Calculations on the (11-20) surface of CoNiAs2 (P-3m1) (3.6 Å film) with PBE yield a surface energy of 0.53 J/m².